{"formula": "orthorhombic PbSe4", "sg": "P2_12_12_1", "xc": "HSE06", "theoretical lowest direct bandgap [eV]": 1.49, "theoretical Eg (with SOC) [eV]": 1.20}
{"formula": "rhombohedral VCr2MnAl", "sg": "R3m", "xc": "HSE06", "theoretical lowest direct bandgap [eV]": 0.55}
{"formula": "triclinic PbC2NH8I2Br", "sg": "P1", "xc": "HSE06", "theoretical lowest direct bandgap [eV]": 2.59}
{"formula": "rhombohedral K2Li2BaBi2", "sg": "R-3m", "xc": "HSE06+D3", "theoretical lowest direct bandgap [eV]": 1.13, "calculated density [g/cm^3]": 4.88}
{"formula": "monoclinic BiB3O6", "sg": "P2_1", "xc": "HSE06", "theoretical lowest direct bandgap [eV]": 5.67}
{"formula": "CeHfTaO6", "sg": "P312", "xc": "HSE06", "theoretical lowest direct bandgap [eV]": 3.96, "theoretical Eg (with SOC) [eV]": 3.89, "calculated density [g/cm^3]": 7.79, "E_compound − E_competing phases [meV atom⁻¹]": 37}
{"formula": "orthorhombic Be3Sn2P4Se", "sg": "Cmc2_1", "xc": "r2SCAN", "theoretical lowest direct bandgap [eV]": 1.72}
{"formula": "LiBeP", "sg": "Pnma", "xc": "r2SCAN+rVV10", "theoretical lowest direct bandgap [eV]": 2.21}
{"formula": "monoclinic Li3LuAt6", "sg": "C2", "xc": "HSE06", "theoretical lowest direct bandgap [eV]": 3.73}
{"formula": "tetragonal Ba2SrRuH6O", "sg": "P4/mbm", "xc": "r2SCANh", "theoretical lowest direct bandgap [eV]": 3.65, "calculated density [g/cm^3]": 5.26, "E_compound − E_competing phases [meV atom⁻¹]": 91}
{"formula": "orthorhombic Sn3Ge4Si", "sg": "Pmn2_1", "xc": "HSE06", "theoretical lowest direct bandgap [eV]": 0.36}
{"formula": "rhombohedral BiGaO3", "sg": "R3c", "xc": "HSE06", "theoretical lowest direct bandgap [eV]": 4.57, "theoretical Eg (with SOC) [eV]": 4.03, "calculated density [g/cm^3]": 8.89, "E_compound − E_competing phases [meV atom⁻¹]": 74}
{"formula": "tetragonal ZnSi3P2", "sg": "I-4m2", "xc": "HSE06", "theoretical lowest direct bandgap [eV]": 0.68, "calculated density [g/cm^3]": 3.01, "E_compound − E_competing phases [meV atom⁻¹]": 59}
{"formula": "tetragonal Bi2Th2O6Se", "sg": "I4/mmm", "xc": "HSE06", "theoretical lowest direct bandgap [eV]": 1.72, "calculated density [g/cm^3]": 9.73, "E_compound − E_competing phases [meV atom⁻¹]": 22}
{"formula": "orthorhombic PON", "sg": "I2_12_12_1", "xc": "HSE06", "theoretical lowest direct bandgap [eV]": 7.22, "calculated density [g/cm^3]": 2.67}
{"formula": "rhombohedral TlErSe2", "sg": "R-3m", "xc": "HSE06", "remark": "4f levels left out", "theoretical lowest direct bandgap [eV]": 2.54, "theoretical Eg (with SOC) [eV]": 1.49}
{"formula": "AgHg2GaTe4", "sg": "I-42m", "xc": "HSE06+D3", "theoretical lowest direct bandgap [eV]": 0.73, "theoretical Eg (with SOC) [eV]": 0.45, "calculated density [g/cm^3]": 7.22, "E_compound − E_competing phases [meV atom⁻¹]": 4}
{"formula": "rhombohedral BaSr3CdZn3Sn19", "sg": "R3m", "xc": "HSE06", "theoretical lowest direct bandgap [eV]": 0.15}
{"formula": "trigonal KCOF3", "sg": "P-3m1", "xc": "HSE06", "theoretical lowest direct bandgap [eV]": 8.18}
{"formula": "cubic Cu2O", "sg": "Fd-3m", "xc": "r2SCAN+U", "theoretical lowest direct bandgap [eV]": 1.56, "experiment": "Cu2O (Pn-3m): band gap = 2.17 eV"}
{"formula": "trigonal Ba3Bi2TeO9", "sg": "P-3c1", "xc": "HSE06", "theoretical lowest direct bandgap [eV]": 3.26}
{"formula": "monoclinic NaN5", "sg": "C2/c", "xc": "HSE06", "theoretical lowest direct bandgap [eV]": 7.48}
{"formula": "trigonal Se3S", "sg": "P3_121", "xc": "HSEsol", "theoretical lowest direct bandgap [eV]": 2.41, "calculated density [g/cm^3]": 4.19, "E_compound − E_competing phases [meV atom⁻¹]": 29}
{"formula": "monoclinic Ge9O3N10", "sg": "P2_1/m", "xc": "HSE06", "theoretical lowest direct bandgap [eV]": 3.62}